Relaxed structures from a DFT study of the reaction O-H* + GaEt3 → O-GaEt2* + C2H6 (first ligand exchange) on amorphous InGaZnO4 with 6.9 OH per nm²

They can include metastable forms, forms that only their symmetry keeps from distorting, and reference structures, such as a clean host or a free molecule. Many lattices were held, and may come from another functional. Learned potentials proposed many of the starting structures, and made any amorphous part.

A slab (4 C, 13 Ga, 23 H, 12 In, 55 O and 12 Zn atoms), relaxed in r2SCAN+rVV10 with the first 49 atoms held:
119
Lattice="10.829 0 0 0.3179 10.7511 0 0 0 30" pbc="T T F"
H 6.159 1.301 6.038
H 9.985 6.903 6
O 6.706 1.677 6.732
H 1.831 8.44 6.737
O 10.09 6.826 6.95
O 8.868 9.608 7.05
H 6.772 5.285 7.134
O 2.513 8.651 7.381
H 3.297 10.146 7.561
Zn 3.717 7.121 7.902
Zn 6.086 3.032 8.03
O 6.423 4.947 7.963
O 2.601 5.678 8.016
In 7.698 0.346 8.124
Zn 0.766 6.134 8.088
Ga 9.493 8.29 8.071
O 3.888 10.652 8.162
O 5.386 7.717 8.442
O 4.489 2.702 9.114
O 0.259 7.92 9.051
O 1.716 3.176 9.243
Zn 1.709 9.127 9.236
Ga 4.83 9.322 9.173
O 7.258 2.042 9.269
In 2.622 1.39 9.402
H 9.552 5.044 9.396
O 10.501 5.272 9.447
O 6.345 10.305 9.376
O 8.415 7.617 9.45
In 3.377 4.463 9.578
In 6.727 6.307 9.645
O 9.246 10.389 9.787
O 0.994 0.127 9.881
O 3.435 8.629 10.243
In 5.629 1.426 10.6
O 8.09 4.944 10.619
O 4.987 5.459 10.582
Ga 10.218 0.599 10.681
O 9.913 2.411 10.734
Zn 8.079 2.971 10.749
In 10.23 7.105 10.838
In 7.68 9.351 10.783
In 0.573 3.853 10.89
O 3.678 0.929 11.12
O 2.184 5.177 11.183
Zn 4.381 7.154 11.381
O 6.287 7.765 11.385
O 6.467 2.804 11.964
Zn 2.419 8.977 11.968
O 0.564 8.508 11.887
O 6.578 0.067 11.986
O 1.53 2.304 12.085
O 10.395 5.54 12.214
Zn 5.665 4.571 12.299
Ga 8.671 4.975 12.443
O 9.952 0.343 12.533
O 8.764 8.318 12.463
Ga 2.893 1.195 12.876
O 3.307 7.327 12.915
Ga 7.105 7.545 13.083
Ga 10.283 9.335 13.107
O 8.901 3.284 13.196
O 7.169 5.712 13.225
In 2.299 5.448 13.264
O 3.025 10.111 13.346
In 10.768 2.173 13.451
In 6.541 1.26 13.611
O 4.254 4.62 13.669
O 4.451 1.647 13.9
O 6.005 8.473 14.225
Zn 4.09 8.624 14.177
O 0.964 4.065 14.38
O 1.653 1.385 14.506
Ga 4.713 3.248 14.784
O 1.186 6.656 14.762
O 10.807 9.629 14.864
O 6.594 2.946 15.03
Ga 8.394 3.358 15.002
O 7.438 0.044 15.096
Zn 1.892 10.336 15.226
H 1.75 7.291 15.258
O 9.744 2.135 15.464
O 9.098 4.995 15.464
O 8.409 7.929 15.537
Ga 0.181 5.286 15.607
Ga 7.035 9.181 15.6
O 2.869 8.68 15.745
Zn 9.243 0.328 15.776
In 1.473 2.624 16.159
O 3.617 3.223 16.306
Zn 10.272 8.422 16.282
Ga 8.436 6.366 16.528
H 3.327 8.706 16.594
H 3.665 4.034 16.831
O 1.407 0.703 17.043
H 3.157 6.151 17.048
O 0.877 4.368 17.098
O 10.281 6.65 17.051
O 6.058 9.026 17.133
O 9.974 10.044 17.399
H 0.654 0.456 17.599
O 7.041 6.047 17.597
H 5.942 9.856 17.607
H 6.545 6.874 17.697
H 8.684 3.87 18.071
C 3.305 6.256 18.131
H 9.322 9.989 18.105
H 4.149 6.942 18.272
H 3.626 5.285 18.526
Ga 0.431 5.629 18.499
H 1.783 7.759 18.487
H 9.922 2.82 18.746
C 2.032 6.744 18.828
C 9.2 3.602 18.999
C 9.877 4.816 19.639
H 8.444 3.162 19.66
H 9.128 5.582 19.872
H 2.207 6.83 19.906
H 10.334 4.535 20.595

A slab (4 C, 13 Ga, 23 H, 12 In, 55 O and 12 Zn atoms), relaxed in r2SCAN+rVV10 with the first 49 atoms held:
119
Lattice="10.829 0 0 0.3179 10.7511 0 0 0 30" pbc="T T F"
H 6.159 1.301 6.038
H 9.985 6.903 6
O 6.706 1.677 6.732
H 1.831 8.44 6.737
O 10.09 6.826 6.95
O 8.868 9.608 7.05
H 6.772 5.285 7.134
O 2.513 8.651 7.381
H 3.297 10.146 7.561
Zn 3.717 7.121 7.902
Zn 6.086 3.032 8.03
O 6.423 4.947 7.963
O 2.601 5.678 8.016
In 7.698 0.346 8.124
Zn 0.766 6.134 8.088
Ga 9.493 8.29 8.071
O 3.888 10.652 8.162
O 5.386 7.717 8.442
O 4.489 2.702 9.114
O 0.259 7.92 9.051
O 1.716 3.176 9.243
Zn 1.709 9.127 9.236
Ga 4.83 9.322 9.173
O 7.258 2.042 9.269
In 2.622 1.39 9.402
H 9.552 5.044 9.396
O 10.501 5.272 9.447
O 6.345 10.305 9.376
O 8.415 7.617 9.45
In 3.377 4.463 9.578
In 6.727 6.307 9.645
O 9.246 10.389 9.787
O 0.994 0.127 9.881
O 3.435 8.629 10.243
In 5.629 1.426 10.6
O 8.09 4.944 10.619
O 4.987 5.459 10.582
Ga 10.218 0.599 10.681
O 9.913 2.411 10.734
Zn 8.079 2.971 10.749
In 10.23 7.105 10.838
In 7.68 9.351 10.783
In 0.573 3.853 10.89
O 3.678 0.929 11.12
O 2.184 5.177 11.183
Zn 4.381 7.154 11.381
O 6.287 7.765 11.385
O 6.467 2.804 11.964
Zn 2.419 8.977 11.968
O 0.563 8.508 11.887
O 6.577 0.067 11.985
O 1.529 2.304 12.087
O 10.396 5.541 12.214
Zn 5.666 4.572 12.298
Ga 8.672 4.977 12.442
O 9.952 0.344 12.533
O 8.764 8.318 12.463
Ga 2.892 1.195 12.876
O 3.306 7.327 12.915
Ga 7.106 7.546 13.085
Ga 10.283 9.336 13.107
O 8.901 3.287 13.195
O 7.169 5.713 13.225
In 2.298 5.449 13.265
O 3.023 10.111 13.347
In 10.768 2.174 13.453
In 6.54 1.259 13.61
O 4.254 4.618 13.666
O 4.451 1.648 13.896
O 6.005 8.474 14.226
Zn 4.09 8.624 14.177
O 0.964 4.064 14.382
O 1.652 1.384 14.509
Ga 4.715 3.247 14.779
O 1.19 6.653 14.765
O 10.805 9.631 14.864
O 6.593 2.946 15.03
Ga 8.393 3.36 15.001
O 7.435 0.042 15.092
Zn 1.89 10.334 15.226
H 1.755 7.286 15.264
O 9.741 2.136 15.462
O 9.099 4.994 15.471
O 8.409 7.926 15.533
Ga 0.184 5.284 15.612
Ga 7.036 9.18 15.601
O 2.87 8.678 15.743
Zn 9.239 0.331 15.773
In 1.47 2.621 16.163
O 3.62 3.21 16.304
Zn 10.271 8.425 16.281
Ga 8.438 6.366 16.53
H 3.311 8.715 16.602
H 3.701 3.991 16.867
O 1.408 0.699 17.046
O 10.288 6.654 17.049
O 0.867 4.357 17.105
O 6.073 9.029 17.142
O 9.951 10.046 17.395
H 0.664 0.454 17.614
O 7.048 6.046 17.603
H 5.943 9.864 17.603
H 6.559 6.875 17.721
H 2.64 6.611 17.778
H 8.751 3.837 18.106
H 9.293 9.988 18.094
H 1.274 8.69 18.333
Ga 0.447 5.643 18.498
C 2.097 6.699 18.73
H 9.972 2.831 18.872
C 9.238 3.62 19.063
C 1.887 8.174 19.079
H 2.834 8.724 19.148
H 2.732 6.218 19.483
H 8.466 3.21 19.724
C 9.891 4.868 19.661
H 9.13 5.635 19.847
H 1.377 8.295 20.04
H 10.334 4.636 20.636

A slab (4 C, 13 Ga, 23 H, 12 In, 55 O and 12 Zn atoms), relaxed in r2SCAN+rVV10 with the first 49 atoms held:
119
Lattice="10.829 0 0 0.3179 10.7511 0 0 0 30" pbc="T T F"
H 6.159 1.301 6.038
H 9.985 6.903 6
O 6.706 1.677 6.732
H 1.831 8.44 6.737
O 10.09 6.826 6.95
O 8.868 9.608 7.05
H 6.772 5.285 7.134
O 2.513 8.651 7.381
H 3.297 10.146 7.561
Zn 3.717 7.121 7.902
Zn 6.086 3.032 8.03
O 6.423 4.947 7.963
O 2.601 5.678 8.016
In 7.698 0.346 8.124
Zn 0.766 6.134 8.088
Ga 9.493 8.29 8.071
O 3.888 10.652 8.162
O 5.386 7.717 8.442
O 4.489 2.702 9.114
O 0.259 7.92 9.051
O 1.716 3.176 9.243
Zn 1.709 9.127 9.236
Ga 4.83 9.322 9.173
O 7.258 2.042 9.269
In 2.622 1.39 9.402
H 9.552 5.044 9.396
O 10.501 5.272 9.447
O 6.345 10.305 9.376
O 8.415 7.617 9.45
In 3.377 4.463 9.578
In 6.727 6.307 9.645
O 9.246 10.389 9.787
O 0.994 0.127 9.881
O 3.435 8.629 10.243
In 5.629 1.426 10.6
O 8.09 4.944 10.619
O 4.987 5.459 10.582
Ga 10.218 0.599 10.681
O 9.913 2.411 10.734
Zn 8.079 2.971 10.749
In 10.23 7.105 10.838
In 7.68 9.351 10.783
In 0.573 3.853 10.89
O 3.678 0.929 11.12
O 2.184 5.177 11.183
Zn 4.381 7.154 11.381
O 6.287 7.765 11.385
O 6.467 2.804 11.964
Zn 2.419 8.977 11.968
O 0.565 8.503 11.893
O 6.579 0.069 11.984
O 1.531 2.305 12.086
O 10.395 5.538 12.213
Zn 5.664 4.573 12.298
Ga 8.672 4.974 12.444
O 9.957 0.338 12.535
O 8.767 8.318 12.459
Ga 2.892 1.196 12.876
O 3.306 7.327 12.914
Ga 7.11 7.546 13.083
Ga 10.286 9.331 13.115
O 8.898 3.279 13.191
O 7.169 5.714 13.223
In 2.296 5.451 13.265
O 3.021 10.113 13.345
In 10.768 2.173 13.448
In 6.54 1.264 13.606
O 4.252 4.618 13.666
O 4.451 1.65 13.895
O 6.007 8.482 14.216
Zn 4.094 8.628 14.169
O 0.964 4.068 14.383
O 1.652 1.384 14.509
Ga 4.713 3.249 14.781
O 1.188 6.661 14.771
O 10.806 9.623 14.876
O 6.593 2.95 15.029
Ga 8.395 3.357 14.999
O 7.437 0.053 15.089
Zn 1.889 10.332 15.226
H 1.757 7.287 15.271
O 9.099 5 15.44
O 9.749 2.14 15.46
O 8.41 7.937 15.511
Ga 0.181 5.291 15.611
Ga 7.036 9.191 15.59
O 2.891 8.685 15.742
Zn 9.243 0.335 15.771
In 1.461 2.624 16.159
O 3.614 3.208 16.303
Zn 10.257 8.428 16.31
Ga 8.412 6.367 16.489
H 3.354 8.733 16.588
H 3.696 3.986 16.869
O 1.395 0.7 17.042
O 0.87 4.369 17.105
O 10.247 6.639 17.055
O 6.065 9.029 17.126
O 9.919 10.055 17.401
O 6.984 6.059 17.517
H 0.662 0.451 17.622
H 6.516 6.899 17.642
H 5.947 9.855 17.604
H 1.462 8.436 17.923
H 8.332 3.892 17.985
H 9.248 10.006 18.088
H 9.68 2.804 18.324
Ga 0.275 5.548 18.525
H 2.69 6.33 18.547
C 8.972 3.501 18.784
C 1.595 8.149 18.973
C 1.809 6.642 19.122
H 2.444 8.732 19.348
H 8.315 2.924 19.445
C 9.68 4.63 19.535
H 0.704 8.496 19.506
H 8.948 5.369 19.879
H 2.029 6.397 20.167
H 10.154 4.236 20.443

A slab (4 C, 13 Ga, 23 H, 12 In, 55 O and 12 Zn atoms), relaxed in r2SCAN+rVV10 with the first 49 atoms held:
119
Lattice="10.829 0 0 0.3179 10.7511 0 0 0 30" pbc="T T F"
H 6.159 1.301 6.038
H 9.985 6.903 6
O 6.706 1.677 6.732
H 1.832 8.44 6.737
O 10.09 6.826 6.95
O 8.868 9.608 7.05
H 6.772 5.285 7.134
O 2.513 8.651 7.381
H 3.297 10.146 7.561
Zn 3.717 7.121 7.902
Zn 6.086 3.032 8.03
O 6.423 4.947 7.963
O 2.601 5.678 8.016
In 7.698 0.346 8.124
Zn 0.766 6.134 8.088
Ga 9.493 8.29 8.071
O 3.888 10.652 8.162
O 5.386 7.717 8.442
O 4.489 2.702 9.114
O 0.259 7.92 9.051
O 1.716 3.176 9.243
Zn 1.709 9.127 9.236
Ga 4.83 9.322 9.173
O 7.258 2.042 9.269
In 2.622 1.39 9.402
H 9.552 5.044 9.396
O 10.501 5.272 9.447
O 8.415 7.617 9.45
O 6.345 10.305 9.376
In 3.377 4.463 9.578
In 6.727 6.307 9.645
O 9.246 10.39 9.787
O 0.994 0.127 9.881
O 3.435 8.628 10.243
In 5.629 1.426 10.6
O 8.09 4.944 10.619
O 4.987 5.459 10.582
Ga 10.218 0.599 10.681
O 9.913 2.411 10.734
Zn 8.079 2.971 10.749
In 10.23 7.105 10.838
In 7.68 9.351 10.783
In 0.573 3.853 10.89
O 3.678 0.929 11.12
O 2.184 5.177 11.183
Zn 4.381 7.154 11.381
O 6.286 7.765 11.385
O 6.467 2.804 11.964
Zn 2.419 8.978 11.968
O 0.548 8.524 11.885
O 6.551 0.064 11.993
O 10.429 5.548 12.215
O 1.527 2.34 12.289
Zn 5.694 4.575 12.267
Ga 8.699 4.987 12.445
O 9.985 0.357 12.543
O 8.742 8.309 12.474
Ga 2.936 1.225 12.839
O 3.273 7.362 12.89
Ga 7.08 7.538 13.082
Ga 10.239 9.347 13.095
O 8.935 3.306 13.172
O 7.18 5.712 13.21
In 2.272 5.455 13.285
O 2.957 10.179 13.335
In 6.491 1.266 13.627
In 10.756 2.162 13.645
O 4.241 4.66 13.558
O 4.389 1.723 13.923
O 5.96 8.45 14.195
Zn 4.062 8.605 14.176
O 1.003 4.079 14.547
Ga 4.745 3.382 14.761
O 1.273 6.625 14.833
O 1.439 1.28 14.921
O 6.576 2.992 14.945
O 10.705 9.574 14.864
Ga 8.354 3.43 14.97
Zn 1.792 10.155 15.014
O 7.327 0.017 15.101
H 1.817 7.267 15.335
O 9.092 5.053 15.399
O 9.553 2.125 15.466
Ga 10.978 5.371 15.747
Ga 6.833 9.21 15.653
Zn 9.102 0.339 15.827
O 2.884 8.718 15.757
O 8.192 7.992 15.851
In 1.874 2.815 16.171
O 3.823 3.6 16.305
Zn 10.154 8.455 16.369
H 3.502 8.937 16.477
Ga 8.438 6.325 16.613
O 5.484 9.306 16.882
H 5.908 1.287 17.048
O 10.263 6.678 16.999
O 0.683 4.222 17.202
H 5.53 10.103 17.421
O 10.004 10.12 17.398
O 7.14 5.578 17.604
H 6.45 6.212 17.829
O 2.706 1.823 17.907
H 6.798 2.515 17.91
C 5.931 1.848 17.991
H 0.947 4.677 18.008
Ga 4.332 2.993 18.069
H 9.454 10.126 18.186
H 2.147 1.714 18.682
H 3.49 5.273 18.759
H 6.948 0.244 19.1
C 6.087 0.92 19.197
H 5.205 0.288 19.357
C 3.845 4.418 19.35
H 1.855 3.698 19.924
H 4.757 4.76 19.853
H 6.235 1.486 20.121
C 2.796 4.014 20.389
H 3.138 3.175 21.004
H 2.549 4.833 21.073

A slab (4 C, 13 Ga, 23 H, 12 In, 55 O and 12 Zn atoms), relaxed in r2SCAN+rVV10 with the first 49 atoms held:
119
Lattice="10.829 0 0 0.3179 10.7511 0 0 0 30" pbc="T T F"
H 6.159 1.301 6.038
H 9.985 6.903 6
O 6.706 1.677 6.732
H 1.832 8.44 6.737
O 10.09 6.826 6.95
O 8.868 9.608 7.05
H 6.772 5.285 7.134
O 2.513 8.651 7.381
H 3.297 10.146 7.561
Zn 3.717 7.121 7.902
Zn 6.086 3.032 8.03
O 6.423 4.947 7.963
O 2.601 5.678 8.016
In 7.698 0.346 8.124
Zn 0.766 6.134 8.088
Ga 9.493 8.29 8.071
O 3.888 10.652 8.162
O 5.386 7.717 8.442
O 4.489 2.702 9.114
O 0.259 7.92 9.051
O 1.716 3.176 9.243
Zn 1.709 9.127 9.236
Ga 4.83 9.322 9.173
O 7.258 2.042 9.269
In 2.622 1.39 9.402
H 9.552 5.044 9.396
O 10.501 5.272 9.447
O 8.415 7.617 9.45
O 6.345 10.305 9.376
In 3.377 4.463 9.578
In 6.727 6.307 9.645
O 9.246 10.39 9.787
O 0.994 0.127 9.881
O 3.435 8.628 10.243
In 5.629 1.426 10.6
O 8.09 4.944 10.619
O 4.987 5.459 10.582
Ga 10.218 0.599 10.681
O 9.913 2.411 10.734
Zn 8.079 2.971 10.749
In 10.23 7.105 10.838
In 7.68 9.351 10.783
In 0.573 3.853 10.89
O 3.678 0.929 11.12
O 2.184 5.177 11.183
Zn 4.381 7.154 11.381
O 6.286 7.765 11.385
O 6.467 2.804 11.964
Zn 2.419 8.978 11.968
O 0.564 8.507 11.886
O 6.577 0.067 11.986
O 1.529 2.307 12.089
O 10.396 5.54 12.214
Zn 5.665 4.572 12.3
Ga 8.672 4.976 12.441
O 9.951 0.344 12.533
O 8.764 8.318 12.462
Ga 2.891 1.196 12.876
O 3.305 7.327 12.914
Ga 7.105 7.545 13.085
Ga 10.283 9.336 13.104
O 8.903 3.285 13.193
O 7.17 5.712 13.225
In 2.298 5.448 13.264
O 3.021 10.114 13.346
In 10.768 2.172 13.455
In 6.537 1.258 13.611
O 4.254 4.619 13.668
O 4.449 1.649 13.898
O 6.002 8.473 14.224
Zn 4.088 8.625 14.174
O 0.967 4.063 14.389
O 1.653 1.388 14.511
Ga 4.712 3.249 14.784
O 1.192 6.651 14.765
O 10.805 9.633 14.86
O 6.592 2.945 15.028
Ga 8.391 3.358 14.998
O 7.43 0.041 15.098
Zn 1.891 10.339 15.229
H 1.753 7.291 15.259
O 9.737 2.134 15.464
O 9.1 4.989 15.469
O 8.405 7.924 15.528
Ga 0.18 5.283 15.611
Ga 7.031 9.176 15.602
O 2.87 8.686 15.741
Zn 9.237 0.327 15.771
In 1.476 2.627 16.167
O 3.619 3.221 16.308
Zn 10.27 8.427 16.273
Ga 8.437 6.363 16.522
H 3.328 8.711 16.591
H 3.678 4.03 16.836
H 3.202 6.097 16.939
O 1.41 0.704 17.046
O 10.286 6.661 17.037
O 0.848 4.359 17.116
O 6.066 9.014 17.141
O 9.967 10.043 17.395
H 0.658 0.457 17.604
O 7.044 6.008 17.58
H 5.96 9.839 17.623
H 6.549 6.83 17.718
C 3.372 6.265 18.01
H 4.221 6.955 18.09
H 9.318 9.98 18.102
H 1.868 7.797 18.313
H 3.699 5.319 18.46
Ga 0.49 5.692 18.476
C 2.116 6.8 18.702
H 9.176 4.559 19.205
H 8.817 6.996 19.731
C 9.939 5.127 19.751
H 2.311 6.942 19.77
H 10.372 4.438 20.484
C 9.302 6.33 20.452
H 10.044 6.921 20.999
H 8.532 6.029 21.17
